[LC-ωPBE-D3(BJ)/SMD//B3LYP-D4 with no outer waters] aqueous conversion of [Ti(OH)4(H2O)2] and C6H13NO4 into [Ti(C6H11NO4)(OH)2] with elimination of 4 H2O, ligand, in any protonation state: bicinate (remark: not checked against measurements, and ωB97M-V/SMD's mean absolute error on binding constants is 8.1 log units): log K value for the reaction at 25 °C = 16.0
[r2SCAN-D4//ωB97X-D3(BJ)] gaseous W(CO)4(CNMe), name: tetracarbonyl(methyl isocyanide)tungsten (remark: not checked against measurements): IE_v = 7.64 eV, IE_ad = 7.61 eV, vertical first electron affinity = 1.50 eV, adiabatic electron affinity (EA_a) = 1.94 eV, vertical photodetachment energy of the anion = 2.25 eV
[RPBE at r2SCAN's lattice] InGaZnO4 [P2/m], interstitial F next to interstitial H, Ga and Zn ordered in rows, charge 0, C1 symmetry: defect bond length d_H-O from a single-k-point calculation in the 84-site supercell = 0.977 Å, d(H···F) to the closest acceptor faced by the defect H (84-site supercell, 1 k-point) = 2.14 Å, defect bond length d_F-Ga from a single-k-point calculation in the 84-site supercell = 1.949 Å
[DFT-HSE06] alpha-Al2O3, Al vacancy, charge +2, spin 3/2, about C1 symmetry, nucleus: O with 3 Al at 1.85 to 1.95 Å, 3.06 Å from the atom with the most spin (remark: a lower, rearranged state exists; the state is in doubt): principal component of A(¹⁷O) with the smallest absolute value = 21.9 MHz, intermediate-magnitude principal value of the ¹⁷O hyperfine tensor = 22.0 MHz, oxygen-17 hyperfine interaction tensor eigenvalue farthest from zero = -95.2 MHz, core contribution to the ¹⁷O Fermi contact term = 32.7 MHz
[r2SCAN (VASP)] Si [Fd-3m, cubic], Sb_Si at the ISF on the (111) plane, q = +1, with respect to the same defect in the bulk (remark: not checked against measurements; may be wrong, to judge by measurements): segregation energy in a hexagonally stacked layer 0.4 Å from the fault centre = -0.050 eV, segregation energy in a hexagonally stacked layer 2.8 Å from the fault centre = -0.043 eV, site energy ΔE in a cubic (ABC) stacking environment, 3.6 Å from the central plane of the planar defect = -0.005 eV, site energy ΔE in a cubic (ABC) stacking environment, 5.9 Å from the central plane of the planar defect = 0.001 eV, site energy ΔE in a cubic (ABC) stacking environment, 9.8 Å from the central plane of the planar defect = 0.000 eV
[rev-vdW-DF2//r2SCAN+rVV10] clean Ru(0001), HfCl4 adsorbed on a full inhibitor layer of methanethiol (bound by MeSH → CH3S* + ½ H2; 6.3 per nm²), 1.57 nm² surface unit cell (remark: not checked against measurements; the inhibitors move aside, over an unknown barrier): energy of molecular adsorption, with negative values meaning bound = -0.75 eV
[ωB97M-V/SMD//B3LYP-D4] peracetic acid oxidation of the Ge-H bond of GeH3-H in water, 3 extra explicit waters, c(etchant) = 1 mol/L, oxidation in one step (remark: this method missed its lab check; B3LYP-D4 and ωB97M-V disagree, so the saddle may be misplaced; probably too high, as this functional overestimates saddles with a long O-O bond; ωB97M-V's barriers for Ge and SiGe are far above those from measured etch rates): effective activation Gibbs energy at 25 °C (maximum rise above the lowest preceding minimum, reactants included) = 136.0 kJ/mol, log10 of the Eyring rate constant per bond (s⁻¹) at 25 °C and 1 M etchant = -11.0, Eyring log(k2/M⁻¹ s⁻¹) per bond at 25 °C and infinite dilution = -11.0
[r2SCAN-D4//ωB97X-D3(BJ)] gas-phase bond fission of TaF4(OH) yielding TaF3(OH) + F (remark: not checked against measurements): energy required to break the bond at T = 0 K = 6.11 eV
[scalar-relativistic MP2] an isolated pair of neutral Rb and Re atoms, lowest electronic state found, head-on collision, by centre-of-mass energy (remark: not checked against measurements): closest-approach distance at 300 eV = 0.940 Å, closest-approach distance at 1000 eV = 0.694 Å
[rev-vdW-DF2] surface reaction CH3CH(CH3)CH3(a) → CH3C(CH3)CH3(a) + H(a) on the N termination of ε-TaN(10-11): TS C···H distance (bond cleavage) = 1.51 Å, magnitude of the TS imaginary frequency with the slab atoms held fixed = 945 cm^-1, net Bader charge of the adsorbate at the transition state = -0.40 e, zero-point energy contribution to the forward activation barrier = -0.16 eV
[ωB97M-V//ωB97X-D3(BJ)] gaseous AlMe2(NHMe), name: dimethyl(methylamido)aluminium: energy of the optimised cation relative to the vertically ionised molecule = -0.49 eV
[DFT-PBEsol] Ca and Ti co-doped wurtzite AlN (16.7% and 16.7% of cation sites, respectively), (0001) thin film under +2% biaxial strain, one quasirandom Al32Ca8Ti8N48 supercell, monodomain state (remark: not checked against measurements): piezoelectric tensor element e33 = 2.11 C/m², piezoelectric tensor element e31 = -0.47 C/m², piezoelectric tensor element e15 = -0.18 C/m², e31,eff of a substrate-clamped thin film = -1.72 C/m²
[scalar-relativistic CCSD(T)] isolated neutral Cu–Re diatomic system, unrestricted formalism, lowest electronic state obtained (remark: unlike r2SCAN's): twice the total spin projection (2S_z) at 1.6 Å = 6
[transition-state theory on r2SCAN+rVV10] methylated silica glass (SiCOH) with three Si atoms for every two methyl groups (simulation cell Si27C18O45H54), reaction Si-O + H2O → Si-OH + H-O of one molecule with one Si-O bond, for one representative 1.61 Å Si–O bond, attacked Si coordinated by 4 O, leaving O by 2 Si, Si–O–Si angle 145° (remark: not checked against measurements; the glass is a bond-switching model; no tunnelling or back reaction): log₁₀(k0/s⁻¹) at 25 °C, with the zero-point term absorbed into the prefactor k0 = 12.5, intrinsic rate constant at 400 °C with the molecule in place at the bond (log10 of the value in s⁻¹) = -1.7, log₁₀ of the pseudo-first-order rate constant per bond in s⁻¹, in equilibrium with gas at 1 bar and 400 °C = -5.2, log₁₀(k0/s⁻¹) at 400 °C, with the zero-point term absorbed into the prefactor k0 = 11.7, intrinsic rate constant at 900 °C with the molecule in place at the bond (log10 of the value in s⁻¹) = 3.7, log₁₀ of the pseudo-first-order rate constant per bond in s⁻¹, in equilibrium with gas at 1 bar and 900 °C = -0.8
[DFT-r2SCAN] zinc-blende InP, B interstitial defect, in the most stable geometry along its diffusion pathway (remark: a rival form or path lies close; this method missed its lab check): min eig(Pij), elastic dipole tensor, q = +1, EF − E_VBM = 0 (positive for expansion) = 6.9 eV, middle of the three eigenvalues of the elastic dipole P, charge state q = +1, Fermi level pinned at the VBM, P > 0 for expansion = 6.9 eV, P_max(q = +1, EF = E_VBM), largest eigenvalue of the elastic dipole tensor (positive = expansion) = 12.6 eV
[rev-vdW-DF2 on r2SCAN+rVV10 geometries] one Rh atom on suspended monolayer 1H-MoS2 where the two S atoms of one column are both exchanged for O (remark: not checked against measurements): cross-layer diffusion barrier starting at the landing site = 3.09 eV
[r2SCAN with semicore states] amorphous In-Ga-Zn oxide (In:Ga:Zn = 1:2:1), In atom (bonded to 6 O at 2.06 to 2.42 Å), defect-free, quenched sample 4 (remark: such values missed their lab check, which had only other elements; a learned potential made the glass): ¹¹⁵In NQCC (C_Q) = 221 MHz
[LC-ωPBE-D3(BJ)/SMD//B3LYP-D4] the aqueous reaction H4F2O3Si3 (SMILES F[Si]1(F)O[SiH2]O[SiH2]O1) + H2O → SiF2(OH)(OSiH2OSiH2OH), undissociated molecules at 1 mol/L in pure water, no explicit solvent (remark: checked against only a few measurements): reaction free energy at 25 °C = 4.6 kJ/mol
[r2SCAN + harmonic transition-state theory] a Si dangling bond (backed by three Si) near the interface of HfO2/SiO2 on Si(001), 0.4 Å into the Si from interface 1, the upper (001) face of Si against SiO2, total charge +1, reaction: Si-H + H on an anion → bare Si + H2 (remark: one path at one site in one model; the reactants have a lower arrangement; only H's modes are counted; no tunnelling; the same calculation in HSE06 missed its lab check): forward-rate isotope ratio, H over D, at T = 125 °C = 5.7, forward-rate isotope ratio, H over D, at T = 400 °C = 3.0
[r2SCAN+rVV10] a regular Al-O bond near the interface of amorphous Al2O3 on amorphous InGa3Zn2O8, 1.9 Å into the amorphous Al2O3 from interface 1, total charge 0, reaction: Al-O + H2 → Al-H + H-O (remark: one path at one site in one model; the bonds that change differ from those named; not checked against measurements): forward barrier height = 0.87 eV
[RPBE//rev-vdW-DF2] HCHO(ads) → HCO(ads) + H(ads) on hexagonal MoSi2(10-11) (Si termination) (remark: not checked against measurements): energy of reaction with all species adsorbed separately = 0.47 eV
[r2SCAN on HSE06 geometries] 4H-SiC [P6_3mc, hexagonal], pair made of a Si vacancy and a F interstitial defect, 4H host, h site of the Si sublattice, 0 charge state, spin-3/2, near-Cs symmetry (remark: such values missed their lab check; a state with opposed spins is lower; not HSE06's ground state; not corrected for spin contamination; values under 150 MHz may be the supercell's): spin-spin contribution to the zero-field splitting D = 1382 MHz, magnitude of the transverse zero-field splitting from dipolar spin-spin coupling alone = 11 MHz
[r2SCAN-D4//ωB97X-D3(BJ)] gaseous AlHF2, name: difluorohydridoaluminium (remark: this method's mean absolute error is over its lab check's limit): IE_v = 12.73 eV
[DFT-PBEsol] F at the coincidence interface of W(110) with N-terminated TiN(111), one solute atom per 0.99 nm², matched at 14:13 surface cells, rotated by 0.8°, TiN strained by 0.8% and -2.2% (remark: not checked against measurements; an idealized interface, with no sites tried inside the TiN): segregation energy at the preferred site with respect to the substitutional position in bulk W (negative = exothermic) = -3.24 eV